Simulation summary

LDA + Landauer transport predicts that Mn on Ti sites of the (113) twin boundary in the C54 polymorph of TiSi₂ (solute density 1.4 per nm², axis labels chosen so that a < b < c) (remark: the same calculation in r2SCAN missed its lab check on pure metals' clean boundaries; what a magnetic solute adds depends strongly on the functional; the functionals differ on the solute's moment; may not be converged; its magnetic state is unsure) has an AR_↑ of 3.82 fΩ m² and a spin-down channel area-specific resistance of 3.82 fΩ m².
r²SCAN+rVV10 on rev-vdW-DF2 geometries predicts that an ordered monolayer of the carboxylic acid C19H38O2 (R-COOH → RCOO* + H*, R = octadecyl, H* on a surface anion) on bare α-Al2O3(1-102) (4.11 molecules per nm², 1 per cell) (remark: this kind of calculation missed its lab check; such changes were mostly too negative) has a coating-induced vacuum level shift without band bending of -1.37 eV.
LAK on r²SCAN geometries predicts that an O atom (bonded to 4 In; 2.78 Å from the defect) at an O vacancy holding one H (charge +1; as H on metal; the missing O was bonded to 4 In; nearest metals In at 2.0 Å, In at 2.4 Å, In at 2.5 Å, In at 2.7 Å and Zn at 3.1 Å) in amorphous InZnO_x (In/Zn = 5/1) (remark: such values missed their lab check; a learned potential made the glass) has an electric quadrupole coupling constant C_Q of the O-17 nucleus of 2.43 MHz.
DFT (PBEsol) gives Pd4/Ti(0001) (most stable configuration found, no reaction with the surface) (remark: the same calculation in r2SCAN+rVV10 missed its lab check; a larger cell may hold a lower, longer shape; the program warned about an electronic state; the slab's magnetism may be an artefact) an energy gain per atom on clustering of isolated adatoms (positive if clustering is favorable) of 0.03 eV, a detachment energy of one atom to an isolated adatom of 0.04 eV, a formation energy per atom with respect to bulk metal of -1.02 eV, an E_b = (E_slab + n E_atom − E_cluster/slab)/n of 5.47 eV and a splitting energy into 2-atom + 2-atom adsorbed clusters of 0.11 eV.
PBEsol on r²SCAN geometries predicts that vacancy-mediated Re diffusion in Al₂Cu in #140 (Al sublattice, paired with V_Al, rich limits at the elemental references or the onset of spontaneous vacancy formation, other compounds not considered) (remark: the same calculation in r2SCAN missed its lab check; diffusion in real samples may be far faster) has a Cu-rich activation energy for diffusion via equilibrium vacancies of 2.32 eV and an Al-rich activation energy for diffusion via equilibrium vacancies of 2.58 eV.
B3LYP-D4/C-PCM predicts that Si-H bond cleavage in SiH(SiH₃)(OH)-H (Si cluster model) by aqueous HF (plus 3 explicit H2O, etchant conc. 1 M, proceeding associatively) (remark: this method missed its lab check) has a rise in G at 25 °C evaluated between the same two points as the ωB97M-V barrier of 73.7 kJ mol⁻¹.
rev-vdW-DF2 gives the reaction Ir(Cp)* → Ir* + (Cp)* on Ir(100) (remark: DFT didn't follow the whole path) a r(Ir···C) of the scissile bond in the transition structure of 3.26 Å, an imaginary frequency of the transition state (magnitude, rigid slab) of 57 1/cm, a net Bader charge of the adsorbate at the transition state of -0.27 e and a ZPE difference between transition state and initial state of -0.06 eV.
hybrid DFT (HSE06) gives O_i in amorphous In₂O₃ (averaged over sites, Fermi level at E_C, chemical potential from ½O₂) (remark: a learned potential made the glass; not checked against measurements, and a related check on crystals missed) an energy required to form the defect in charge state -2 of -0.29 eV.